Simulation summary

| Formula | Symmetry | System | Functional | Density of states at the Fermi level [states/(eV atom)] |
|---|---|---|---|---|
| TiSi₂ | Cmcm, No. 63 | free-standing 0.55 nm diameter [100] nanowire, 6 atoms/cell, cell formula Ti₂Si₄ | RPBE on rescaled r2SCAN geometries | 0.498 |
| Nb | Im3̄m, No. 229 | free-standing 0.48 nm thick (111) film, 5-atomic-layer-thick film | PBEsol + non-self-consistent spin-orbit coupling on rescaled r2SCAN geometries | 0.982 |
| Mo | Im3̄m, No. 229 | free-standing 0.47 nm thick (100) film, 3-atomic-layer-thick film | PBEsol on rescaled r2SCAN geometries | 1.55 |
| Al₂Ti | Cmmm, No. 65 | randomly placed Al vacancies, 9% of Al sites, equivalent to 6.2 per 100 total lattice sites | r2SCAN on PBEsol geometries | 0.59 |
| PtAl | P2₁3, No. 198 | free-standing 0.24 nm thick (100) film, 2 atomic layers, both surfaces Al/Pt-terminated and cleaved 0.92 Å above the next Al/Pt layer | PBEsol + non-self-consistent spin-orbit coupling on rescaled r2SCAN geometries | 0.466 |
| TaN | P6̄m2, No. 187 | free-standing 1.76 nm thick (11-20) film, 12-atomic-layer-thick film | RPBE on rescaled r2SCAN geometries | 0.191 |
| W | Im3̄m, No. 229 | randomly placed P atoms on W sites, 3.0 defects per 100 lattice sites | r2SCAN on PBEsol geometries | 0.40 |
| Mo2N | I41/amd | free-standing 0.4 nm thick (001) film, 6 atomic layers | r2SCAN meta-GGA | 0.687 |